Simulation summary

When a Pt-for-Au substitution (PtAu) (site 2 of 3) in ZnAu$_{5}$Pd$_{6}$ (space group Immm, orthorhombic) (dopant: Pt, 6.67%) is calculated with PBEsol, the density of states N(E) averaged over approximately E$_{F}$ ± 0.4 eV is 0.770 states/eV per atom. When Ni$_{3}$Pt (space group I4/mmm, tetragonal) is calculated with PBEsol, the density of states N(E) averaged over approximately E$_{F}$ ± 0.4 eV is 1.475 states/eV per atom, the spin polarization ratio near the Fermi energy is -53.17 % and the largest on-site spin moment is 0.732 Bohr magnetons.